Computed values

Task: estimate the ωB97X-D3(BJ) result for gaseous InH2I⁺ (doublet, cation of: dihydridoiodoindium).
Answer: In–H distance (center to ligand) 1.669 angstrom, distance between the indium and iodine atoms 2.882 angstrom, bond angle ∠(H–In–H) 159 ° and H–In–I interatomic angle 100 °

Q: What does ωB97X-D3(BJ) give for gaseous InH3(NCMe) (name: (acetonitrile)trihydridoindium)?
A: The In–H distance (center to ligand) is 1.729 angstrom, the distance between the indium and nitrogen atoms is 2.414 angstrom, the bond angle ∠(H–In–H) is 119 ° and the H–In–N interatomic angle is 96 °.